First-principles data

Tl(0001) on Mo-ended Mo3Si(001) (A15 structure)
functional: r2SCAN+rVV10
work of interfacial separation per unit area: 2.03 J/m^2
interfacial work of adhesion (bounded above by 2γ of the metal): 0.94 J/m^2
contact angle: 0 °
vertical distance across the interface: 1.84 Å

interface between crystalline Nb3Be and HfO2
functional: r2SCAN with HSE06 band edges
remark: a learned potential made the glass; doubtful
p-SBH: 4.149 eV

Pa-3 MgTe2(100) on P42/nmc ZrO2(001)
functional: r2SCAN+rVV10
interface separation energy: 0.65 J/m^2
minimum interfacial distance: 2.05 Å
potential step due to the interface dipole: 0.36 eV

Pd(001) coating on ZnO(11−20) (wurtzite structure)
functional: r2SCAN+rVV10 with HSE06 band edges
n-SBH: 0.51 eV
experiment: Pd on ZnO: Schottky barrier for electrons = 0.68 eV ((0001) face, Zn-terminated, n-type)